DFT results

r2SCAN+rVV10 shifted to the HSE06 gap predicts that monoclinic MgKCsCl₄ [P2₁/m] has a refractive index n along [010] at λ = 589 nm of 1.61, a refractive index nearly perpendicular to (100) at a wavelength of 589 nm of 1.62 and a principal refractive index at 589 nm (axis inclined 8° to c) of 1.62. r2SCAN+rVV10 shifted to the HSE06 gap predicts that NpO2Br2 [I4/mmm] has a n(E ⊥ c) at 589 nm of 2.46 and a real part of the refractive index for E ∥ c at 589 nm of 3.58.